DFT results

α-cristobalite SiO2(101) with 4.9 single silanols per nm², band of the Si-O stretch of OH bonded to Si and Sn (one mode per cell) at the reacting site after the step Sn-O-H* + HfCl4 → Sn-O-HfCl3* + HCl (earlier: SnCl4 binds at O-H and loses Cl as HCl, then H2O replaces the grafted group's Cl with OH, releasing HCl (three times)), 1.6 nm² cell / r²SCAN+rVV10 (remark: such values missed their lab check in r2SCAN+rVV10; the product may have lower forms; less sure, as it couples to atoms that were held) / harmonic wavenumber: 804 cm-1 / harmonic wavenumber with D in place of H: 787 cm-1